Calculated properties

Task: estimate the r²SCAN+rVV10 result for Ba₃(BO₃)₂ in R3̄c, no. 167.
Answer: formation energy per atom -3.07 eV per atom

Task: estimate the derived from HSE06 and from r²SCAN's bands fitted to HSE06's (with spin-orbit coupling) result for CuAlI₄ in I4̄, no. 82 (temperature: 300, bands: hse06, carriers: holes, doping: 19).
Answer: computed band gap with SOC 3.57 eV

Task: estimate the r2SCAN result for Cs₂Au₂Hg in Cm, no. 8.
Answer: mean atomic volume 40.4 Å3/atom

Q: What does r2SCAN give for Sc₃SnB in Pm3̄m, no. 221?
A: The net transport spin polarization along the majority-spin direction is 0.0 %, the min. plasma freq. over all directions is 1.48 eV, the ħω_p (largest principal component) is 1.48 eV, the ρλ product is 62.7 10⁻¹⁶ Ω m², the minimum ρλ over the transport axes is 62.7 10⁻¹⁶ Ω m² and the resistivity times electron mean free path along the axis where the product is largest is 62.7 10⁻¹⁶ Ω m².

Task: estimate the r2SCAN result for Li2Mg3As3 in I-4m2.
Answer: intrinsic resistivity at 300 K 94.2 μΩ cm

Task: estimate the r²SCAN+rVV10 result for Ca3NH in P3m1.
Answer: crystal density 2.20 g/cm3 and cohesive energy Ec 3.47 eV per atom

Q: What does r²SCAN+rVV10 with independent particles and HSE06's gap, at long wavelengths give for SrTiCl₆ in P4₂/m, no. 84?
A: The independent-particle birefringence Δn in the long-wavelength limit is 0.031 and the n(0) (IPA) is 1.93.

Task: estimate the r2SCAN result for Li₂SnGe in I4/mmm, no. 139.
Answer: magnetic moment 0.00 μ_B/atom

Task: estimate the HSE06 result for ThRuTe in F4̄3m, no. 216.
Answer: computed min. direct gap 1.10 eV

Task: estimate the r2SCAN result for SrZrN2 in P4/nmm.
Answer: energy separation to the next band at the valence band maximum 0.00 eV, minimum CB to CB+1 separation ΔE_min around the CBM 0.89 eV, smallest separation ΔE_min to the next band for near-edge hole states 0.00 eV, magnitude of the exchange splitting of the conduction band edge 0.00 eV and absolute VBM offset between spin channels 0.00 eV

Task: estimate the r2SCAN result for B₂O₃ in Fdd2, no. 43.
Answer: formation energy per atom -2.49 eV per atom
Measurements on B2O3 (phase not stated) find a formation enthalpy of -1263.6 kJ/mol (298 K).

Task: estimate the a fit to the RPA's screening (on r²SCAN's bands) result for In₄As₂Se₃ in Imm2, no. 44.
Answer: screening wave vector 1.14 Å⁻¹

Q: What does r²SCAN+rVV10 give for LiAgHgI₄ in I4̄, no. 82?
A: The mean atomic volume is 35.9 Å3/atom.

Q: What does PBEsol give for HfTaH₄ in P4/mmm, no. 123?
A: The ratio of the largest to the smallest principal resistivity is 1.40, the minimum eigenvalue of the electron-phonon resistivity tensor ρe-ph at room temperature is 21.32 μΩ cm, the line resistivity at 8 nm linewidth and 300 K (square cross-section) is 32.3 μΩ cm, the τ_Drude(300 K) is 9.9 fs, the DFT-PBEsol intraband plasma frequency is 4.58 eV and the phonon-limited electrical resistivity at 77 K from the Ziman formula is 4.79 μΩ cm.

Q: What does r²SCAN+rVV10, averaged at 300 K give for Cs₂TlSbI₆ in Fm3̄m, no. 225?
A: The direction-averaged hole mass is 0.09 m₀.

Q: What does r2SCAN give for Li2Mg2In in R-3m?
A: The crystal density is 3.01 g/cm3 and the N(EF) is 0.232 per eV per atom.

Q: What does r2SCAN give for Na4WO5 in I4?
A: The magnetic moment is 0.00 μ_B/atom.

Q: What does PBEsol, at 300 K with vibrations give for LuFeB₄ in Cmmm, no. 65?
A: The finite-temperature volume V at room temperature (DFT-PBEsol, vibrations included) is 8.93 Å3/atom.

Task: estimate the r2SCAN result for LiAlW₂N₄ in P3̄m1, no. 164.
Answer: electronic part of the relative permittivity at the r²SCAN level 11.44

Q: What does r2SCAN give for TaRuP in F4̄3m, no. 216?
A: The formation energy per atom is -0.62 eV per atom.

Q: What does phonons alone in r²SCAN, at 300 K give for LaNiP in P6₃/mmc, no. 194?
A: The r2SCAN electron mean free path at room temperature is 4.8 nm.

Task: estimate the r2SCAN result for ZrNb7 in P4/mmm.
Answer: crystal density 8.25 g/cm3, cohesive energy Ec 6.30 eV per atom and N(EF) 1.509 per eV per atom

Q: What does HSE06 give for ZnAl₂S₄ in Fd3̄m, no. 227?
A: The computed band-gap energy is 3.47 eV.
Experiment gives it a band gap of 3.42 eV (spinel).

Task: estimate the PBE result for BaRh₃B₂ in P6/mmm, no. 191.
Answer: magnetic moment 0.00 μ_B/atom

Q: What does r2SCAN give for SrRe₂O₈ in P4/nbm, no. 125?
A: The formation energy per atom is -2.19 eV per atom.

Q: What does r²SCAN+rVV10 give for NaTh₃Bi₂Sb₂ in R3̄m, no. 166?
A: The formation energy per atom is -0.79 eV per atom.

Task: estimate the r²SCAN+rVV10 result for VO(AsO₄) in C2/c, no. 15.
Answer: computed min. direct gap 2.70 eV

Q: What does r²SCAN+rVV10 with independent particles and r²SCAN+rVV10's gap, where absorption reaches 1 per μm give for K₂P₃ in Fmmm, no. 69?
A: The absorption onset (α = 1 μm⁻¹) is 1.29 eV.

Q: What does the Wannier-Mott model (on r²SCAN's masses and permittivity) give for HgWO₄ in C2/c, no. 15?
A: The effective Bohr radius of the Mott-Wannier exciton is 4.2 Å and the Eb (Wannier-Mott) is 0.355 eV.

Q: What does r²SCAN+rVV10 give for K₂(BF₄)F in C2/c, no. 15 (spin-unpolarized)?
A: The crystal density is 2.26 g/cm3 and the cohesive energy Ec is 4.72 eV per atom.

Task: estimate the isotropic Eliashberg theory in PBEsol result for LaRhIn₅ in P4/mmm, no. 123.
Answer: isotropic Migdal–Eliashberg critical temperature 0.0 K

Q: What does r²SCAN+U give for monoclinic Li₂TiO₃?
A: The computed min. direct gap is 3.88 eV.